HSE06 on r2SCAN geometries predicts that a Zn atom (bonded to 3 O and 1 H; to 4 O without the defect; 1.68 Å from the defect) at interstitial H (charge -1; as H on metal; nearest metals Zn at 1.6 Å, Zn at 1.7 Å, Zn at 2.9 Å, Zn at 3.1 Å and Ga at 3.2 Å) in a-GaZnO (Ga:Zn = 1:2) (remark: such values missed their lab check; a learned potential made the glass; usually not the lowest form at this charge) has a ⁶⁷Zn NQCC (C_Q) of -15.2 MHz. DFT (r2SCAN) gives vacancy-mediated Ca diffusion in Al<sub>3</sub>Sc in Pm-3m, no. 221 (Al-substitutional, in a pair with V_Al, rich limits at Δμ<sub>i</sub> = 0 or zero vacancy formation energy, whichever is reached first, without other compounds) (remark: this method missed its lab check; diffusion in real samples may be far faster) a diffusion activation energy at the equilibrium vacancy concentration under Al-rich conditions of 2.51 eV and a diffusion activation energy at the equilibrium vacancy concentration under Sc-rich conditions of 1.86 eV. DFT (r2SCAN) gives an O atom (bonded to 4 Zn; 2.86 Å from the defect) at interstitial H (charge -1; as H on metal; nearest metals Zn at 1.6 Å, In at 2.0 Å, Zn at 2.4 Å, Zn at 2.7 Å and Zn at 3.1 Å) in a-InZnO (In:Zn = 1:1) (remark: not checked against measurements; a learned potential made the glass; usually not the lowest form at this charge; includes a lasting rearrangement of the glass; without the cell's charged background, about 0.2 eV higher per unit of positive charge; with the core hole its sign may differ) an O 1s BE shift (initial state only) vs. mean O BE of the defect-free film of -0.15 eV and a defect-induced initial-state shift in the O 1s binding energy of the same atom of -0.08 eV. HSE06 on r2SCAN geometries gives an In atom (neighbours O at 2.00, 2.04, 2.10 and 2.14 Å; nearest metal Ga at 3.25 Å; 2.12 Å from the defect) at an O vacancy (charge +2; the missing O was bonded to 3 In and 1 Ga; nearest metals In at 2.1 Å, In at 2.2 Å, In at 2.6 Å, Ga at 2.6 Å and In at 3.6 Å) in amorphous In-Ga oxide (In:Ga = 3:1) (remark: such values missed their lab check, which had only other elements; a learned potential made the glass) a C_Q(¹¹⁵In) of -332 MHz and an asymmetry parameter of the nuclear quadrupole interaction of 0.48. rev-vdW-DF2 predicts that the elementary step RhF<sub>6</sub>* → RhF<sub>5</sub>* + F* on O-covered Rh(111) with 9.9 preadsorbed O atoms per nm² (1.01 nm² of surface per periodic cell) (remark: this method missed its lab check on clean surfaces' barriers; the barrier may be too high, as the path starts above the reactants' lowest state; the layer rearranges into a higher form than its reference, and a lower one may exist; the search may have missed a lower arrangement of the layer; no saddle was found on the path; it binds differently on the clean surface) has an E<sub>max</sub>(covered) − E<sub>max</sub>(clean) along the proposed path, each referenced to the gas of 2.70 eV. r2SCAN-D4/SMD//B3LYP-D4 gives acid hydrolysis of the Sn–O bond in the SnO<sub>2</sub> cluster model SnF<sub>3</sub>-OSn(OH)<sub>3</sub> by aqueous H<sub>3</sub>O⁺ (extra explicit H2O: 3, etchant: 1 mol/L, reaction type: hydrolysis) (remark: this method missed its lab check; includes the metal's uptake of water; the metal may hold too few waters; forms with a further bridge, which can be much lower, were left out) a ΔG<sub>RC</sub> relative to isolated reactants (T = 25 °C) of -161.8 kJ/mol, a ΔG(TS) relative to separated reactants (Sn–O bond breaking, H transfer, 25 °C) of -98.3 kJ/mol and a Gibbs free energy change from the separated reactants to the product complex at 25 °C of -131.9 kJ/mol. TASK predicts that an O vacancy with added N near the interface of amorphous Al2O3 on amorphous In3GaZn2O8 (2.6 Å into the amorphous In3GaZn2O8 from interface 1) (remark: one site in one model; the glass itself may hold the carrier; the defect moves or rebonds away from this site; includes a wider rearrangement of the stack; an unsure charge correction; the same calculation in HSE06 missed its lab check) has a (+5/+4) charge transition level above the a-In<sub>3</sub>GaZn<sub>2</sub>O<sub>8</sub> VBM of 0.98 eV. DFT-PBEsol predicts that the band of the Si-O stretch of OH bonded to Si (the higher in wavenumber of 2 such; one mode per cell) at the reacting site after the step O-SiH3* + H2O → O-SiH2(OH)* + H2 (earlier: SiH3(NiPr2) binds at O-H and loses NiPr2 as HNiPr2) on alpha-cristobalite SiO<sub>2</sub> (101) surface carrying 4.9 × 10¹⁴ single silanols/cm² (cell covering 1.6 square nanometres) (remark: such values missed their lab check in r2SCAN+rVV10; the product may have lower forms) has a harmonic vibrational wavenumber ν̃ of 942 cm^-1. rev-vdW-DF2 predicts that the band of the umbrella of CH3 bonded to C (mixed with the wag of CH2 bonded to C and N; 3 modes per cell) at the reacting site after the step N-H* + Hf(NEtMe)4 → N-Hf(NEtMe)3* + HNEtMe on (2×1)-reconstructed Si(100) surface with each dimer capped by one NH<sub>2</sub> and one H and all NH<sub>2</sub> on the same side of the row (cell covering 1.2 square nanometres) (remark: the product may have lower forms) has a mean harmonic wavenumber weighted by IR intensity of 1342 cm^-1. r2SCAN-D4//ωB97X-D3(BJ) predicts that the reaction NbCl<sub>5</sub>(g) + Si<sub>2</sub>Cl<sub>6</sub>(g) → Nb(SiCl<sub>3</sub>)Cl<sub>4</sub>(g) + SiCl<sub>4</sub>(g) (remark: not checked against measurements) has a 298 K activation enthalpy for the singlet channel measured from the separated-reactant asymptote of 168.4 kJ/mol. transition-state theory on r2SCAN+rVV10 predicts that a single manganese adatom at the B-type step edge, with its triangular microfacet, on silver (111) (remark: this method missed its lab check on barriers) has a k<sub>hop</sub>,down per path (T = 25 °C) of 240000 s⁻¹, a k<sub>hop</sub>,down per path (T = 100 °C) of 5.8e+06 s⁻¹, a k<sub>hop</sub>,down per path (T = 250 °C) of 2.2e+08 s⁻¹ and a k<sub>hop</sub>,down per path (T = 400 °C) of 1.7e+09 s⁻¹. harmonic transition-state theory on r2SCAN+rVV10//rev-vdW-DF2 gives the elementary reaction WOF<sub>4</sub>* → WF<sub>4</sub>* + O* on Si-terminated WSi<sub>2</sub>(112) (tetragonal phase) at a preadsorbed Si coverage of 14.5 nm⁻² (1.24 nm² of surface per periodic cell) (remark: the same calculation in rev-vdW-DF2 missed its lab check on clean surfaces' barriers; an adsorbed state may be short-lived; the search may have missed a lower arrangement of the layer; only an estimate, as no saddle converged; may be too fast, as any rise to the separated fragments isn't counted) a log10 k<sub>fwd</sub> (s⁻¹) at 200 °C of 8.7, a log10 k<sub>fwd</sub> (s⁻¹) at 300 °C of 9.2 and a log10 k<sub>fwd</sub> (s⁻¹) at 400 °C of 9.6. hybrid DFT (HSE06) predicts that H interstitial near the interfaces of HfO<sub>2</sub> on SiO<sub>2</sub> on Si(001) (in amorphous SiO<sub>2</sub>, 1.3 Å from interface 1 (SiO<sub>2</sub> on the top Si(001) surface), bonded to 1 Si for q = +1 and 1 Si for q = -1) (remark: one site in one model; its rebonding leaves an atom further out short of a bond) has a spin-only total magnetic moment of the supercell, charge state +1 of 0.00 μ_B, a closest-neighbor bond length of the H atom, to Si, charge state +1 of 1.474 Å and an IAO partial charge on H (charge state +1) of -0.14 e. r2SCAN+rVV10 gives a rearranged form of fluorinated hexagonal La2O3(0001), with F, after replacing 0.8 O per nm² by 2 F each (1.20 nm² cell) a vacuum potential energy step change from the unmodified surface, relative to the deep-slab potential of 0.01 eV. DFT (r2SCAN) predicts that a defect pair of antisite Si on the C sublattice and a vanadium atom occupying a Si lattice site in 4H-SiC (4H polytype, charge +3, Cs symmetry, local vibrational mode: the 2nd highest of 4, mostly of atoms other than the defect's Si, in a phonon gap) has a fraction of the mode's kinetic energy on a C atom 1.92 Å from the defect's Si atom (larger fraction of 2 such atoms) of 0.29, a normalized kinetic energy distribution (KED) weight of the C atom contributing most to the mode out of 3 nearby of 0.17, a mode kinetic energy fraction on the 2nd-largest contributor of 3 nearby C atoms of 0.11, a kinetic energy fraction of the mode localized on the smaller contributor of the 2 C neighbors at 1.92 Å from the defect Si of 0.04 and a normalised kinetic energy distribution (KED) weight of the C atom contributing 3rd most to the mode out of 3 nearby of 0.04. rev-vdW-DF2 gives the band of the skeletal bend at N bonded to two C and Hf (mixed with the skeletal bend at Hf bonded to Ge and three N; the higher in wavenumber of 2 such; one mode per cell) at the reacting site after the step Ge-H* + Hf(NEtMe)4 → Ge-Hf(NEtMe)3* + HNEtMe on Ge(100)-(2×1), with one H on each dimer atom (1.3 nm² cell) (remark: not checked against measurements; the product may have lower forms) an infrared intensity per cell for polarization perpendicular to the surface of 0.9 km/mol. DFT-PBEsol predicts that a single Mn adatom on W(110) under 1.5% of biaxial compression (remark: the same calculation in r2SCAN+rVV10 missed its lab check on metal adatoms) has an adatom binding energy relative to the free atom (negative = bound) of -3.931 eV. DFT-PBEsol gives the band of the C-O stretch of CO bonded to W (2 modes per cell) at the reacting site after the step W(CO)6 → W(CO)5* + CO* on Mo(110) (clean) (cell covering 1.1 square nanometres) (remark: the product may have lower forms) an average bond length for the stretching mode of 1.153 Å. DFT (r2SCAN) predicts that a free-standing 1.3 nm thick (0001) film of TaN in P-6m2 (9 atomic layers, both faces Ta-terminated, with 6.7 O atoms/nm² adsorbed in an ordered layer on the top face, 300 K, current along [11-20]) (remark: not checked against measurements; a slightly lower magnetic state may exist) has a G<sub>ball</sub>/W of 8.04 G₀/nm, a ballistic conductance per unit area of 0.480 ×10¹⁵ S/m², a specific ballistic conductance (G/A) divided by its bulk value of 13.4 and a bulk-normalized conductivity (CRTA, same τ as bulk) of 12.5. RPBE//r2SCAN+rVV10 gives the reaction Ge* + Hacac(g) → Ge(acac)* + H* (on O) at a top Ge atom (originally bonded to 5 O) on GeO<sub>2</sub> (rutile, P4₂/mnm, clean (110) surface) (simulation cell with a 1.43 nm² cross-section parallel to the surface) (remark: not checked against measurements; sensitive to the slab's thickness) a reaction energy of the ligand uptake step of -0.40 eV. rev-vdW-DF2 gives an ordered monolayer of the thiol C10H5F17S (R-SH → RS* + ½ H2, R = 1H,1H,2H,2H-perfluorodecyl) on unmodified copper (110) (areal density 3.19 nm⁻², 2-molecule supercell) (remark: not checked against measurements) a WF of the uncoated surface of 4.73 eV. PBEsol ΔSCF on r2SCAN+rVV10 geometries predicts that a surface O atom (bonded to 2 Zn, and to B of the adsorbate; 1.8 Å below the adsorbate-free surface's top heavy atom) beside reacted B2H6 (rearranged) on fluorinated ZnO(10-10) surface of wurtzite, 11.9 F per nm² (adsorbate coverage of 0.75 per nm²) (remark: its lab check passed, but had no case like this; the surface is metastable, as it has a lower form; other products may be lower) has a binding energy E<sub>b</sub> of the oxygen 1s level with respect to the vacuum level of the surface without adsorbates (calibrated to one measured line) of 537.65 eV and a binding energy offset of the oxygen 1s photoemission peak from the substrate's own peak of 0.46 eV. transition-state theory on RPBE with r2SCAN+rVV10's prefactor gives a single Cu adatom on 1.5% biaxially tensile-strained Al(111) (remark: not checked against measurements; the prefactor is assumed, and may be tenfold off) a single-path rate of place exchange between adatom and surface atom at 25 °C of 1.4e+06 s⁻¹, a single-path rate of place exchange between adatom and surface atom at 100 °C of 2.6e+07 s⁻¹, a single-path rate of place exchange between adatom and surface atom at 250 °C of 7.1e+08 s⁻¹ and a single-path rate of place exchange between adatom and surface atom at 400 °C of 4.5e+09 s⁻¹. LAK on r2SCAN geometries gives a Ga atom (with a share of the trapped electrons; neighbours O at 1.84, 1.85 and 1.95 Å; nearest metal Ga at 2.43 Å; 1.62 Å from the defect) at an O vacancy (charge 0; the missing O was bonded to 2 Ga and 2 Zn; nearest metals Ga at 1.6 Å, Ga at 1.8 Å, Zn at 2.5 Å, Zn at 2.6 Å and Zn at 2.8 Å) in a-GaZnO (Ga:Zn = 2:1) (remark: such values missed their lab check; a learned potential made the glass) a ⁷¹Ga quadrupolar coupling constant C_Q of -19.9 MHz and an asymmetry parameter of the nuclear quadrupole interaction of 0.51. r2SCAN+rVV10 predicts that an isolated Ta adatom on the bare NiAl(110) surface (before reaction with the surface) (remark: this method missed its lab check) has an energy required to remove the adatom from the surface to vacuum as a free atom of 5.30 eV. r2SCAN on r2SCAN+rVV10 geometries gives an unsupported 8-cation-layer Hf<sub>0.5</sub>Zr<sub>0.5</sub>O<sub>2</sub> (100) slab cleaved from the tetragonal P42/nmc phase (orientation given in the axes of a 3.6 × 3.6 × 5.2 Å cell, Hf planes alternating with Zr planes, 2 H<sub>2</sub>O per surface, in-plane cell area 37 Å²) (remark: the same calculation in r2SCAN+rVV10 missed its lab check; the bare film is only metastable) a reaction energy per H<sub>2</sub>O taken up by the bare film (negative if exothermic) of -1.753 eV. DFT (r2SCAN) predicts that polar orthorhombic (Pca21) ZrO<sub>2</sub> with Si on 3.12% of the cation sites and Ti on 3.12% of the cation sites (cell and ions relaxed to zero stress, single Zr<sub>30</sub>SiTiO<sub>64</sub> SQS cell, single-domain state, 1 along the long axis, 3 along P measured from the fluorite phase) (remark: not checked against measurements; the polar phase is strongly distorted; functionals disagree widely) has an e33 of -1.82 C m⁻². r2SCAN-D4/SMD//B3LYP-D4 gives the aqueous cleavage of the W-O bond of WO2(OH)-OWO2OH (a cluster model of WO3) by HF2⁻ (4 further explicit waters, etchant at 1 mol/L, a path on which the metal first binds the new group) (remark: this method missed its lab check; includes the metal's uptake of water; the metal may hold too few waters; forms with a further bridge, which can be much lower, were left out) a relative Gibbs energy of IM3 (bond unbroken, new non-aqua ligand on the metal center, separated reactants = 0, 25 °C) of -94.7 kJ/mol, a G<sub>rel</sub> of the 4th TS (W–O bond-breaking step, 25 °C, separated reactants as reference) of -66.8 kJ/mol and a Gibbs free energy change from the separated reactants to the product complex at 25 °C of -81.3 kJ/mol. harmonic transition-state theory on RPBE//rev-vdW-DF2 gives the surface reaction PtF<sub>6</sub>(ads) + Si(CH<sub>3</sub>)<sub>3</sub>(ads) → PtF<sub>5</sub>(ads) + SiF(CH<sub>3</sub>)<sub>3</sub>(ads) on Pt(111) (remark: the saddle is only one stage's, and another may be higher; a lower minimum lies just before the saddle; DFT didn't follow the whole path) a log10(k<sub>f</sub>/s⁻¹) at 200 °C, per site at unit coverages of 4.3, a log10(k<sub>f</sub>/s⁻¹) at 300 °C, per site at unit coverages of 5.7 and a log10(k<sub>f</sub>/s⁻¹) at 400 °C, per site at unit coverages of 6.7. PBEsol on HSE06 geometries gives Sn<sub>Hf</sub>-Ta<sub>Hf</sub> in monoclinic HfO<sub>2</sub> in P2<sub>1</sub>/c, no. 14 (charge 0, spin 1/2, about C1 symmetry, nucleus: O with 1 Ta at 2.10 Å, 2 Hf at 2.14 to 2.23 Å and 1 Sn at 2.41 Å, 2.41 Å from the atom with the most spin) (remark: this charge is never the stable one) a ¹⁷O Fermi contact term of -36.1 MHz, an axial component of the ¹⁷O hyperfine tensor, (A∥ − A<sub>iso</sub>)/2 of -3.88 MHz and a ∫(ρ↑ − ρ↓) dV over the atom's Voronoi cell of 0.048 electrons. rev-vdW-DF2 gives the band of the twist of SiH2 bonded to two O (mixed with the bend of OH bonded to two Zn; one mode per cell) at the reacting site after the step O-H* + O-SiH2(NEt2)* → (O)2SiH2* + HNEt2 (earlier: SiH2(NEt2)2 binds at O-H and loses NEt2 as HNEt2) on a-InGaZnO<sub>4</sub> (6.9 OH/nm²) (cell covering 1.2 square nanometres) (remark: such values missed their lab check in r2SCAN+rVV10; one small patch, and a learned potential made the glass; the product may have lower forms) a harmonic vibrational wavenumber ν̃ of 713 cm^-1. DFT (r2SCAN) gives a Ga dangling bond with three N back-bonds plus an added H atom near the interface between SiO<sub>2</sub> and the polar faces of Al<sub>0.25</sub>Ga<sub>0.75</sub>N (cation-polar (0001) Al<sub>0.25</sub>Ga<sub>0.75</sub>N/SiO<sub>2</sub> interface #1, site 0.6 Å into Al<sub>0.25</sub>Ga<sub>0.75</sub>N) (remark: one site in one model; a lower structure may be missing; not checked against measurements) a binding energy (positive if bound) relative to interstitial H 4.8 Å into the Al<sub>0.25</sub>Ga<sub>0.75</sub>N, Fermi level at mid-gap of Al<sub>0.25</sub>Ga<sub>0.75</sub>N of 1.10 eV and a H trapping energy relative to the H interstitial 4.8 Å into Al<sub>0.25</sub>Ga<sub>0.75</sub>N (positive = bound), E<sub>F</sub> = E<sub>C</sub> of Al<sub>0.25</sub>Ga<sub>0.75</sub>N of 2.37 eV.